Computed values

When the N-Ag pair (NO–AgZn) in zinc(II) oxide (ZnO) (charge +1, spin 1/2, about Cs symmetry, nucleus: Zn with 4 O at 1.92 to 2.10 Å, 2.83 Å from the atom with the most spin, mean of 2 alike) is calculated with r2SCAN on HSE06 geometries (remark: this charge is never the stable one; the ground state is unsure), the eQV_zz/h (⁶⁷Zn) is 37.1 MHz and the Voronoi spin population of the atom is 0.015 electrons.